Computed values

## PdCuSn₂ (space group #225)
r2SCAN results
remark: without LO-TO splitting
highest zone-center phonon frequency: 104 cm⁻¹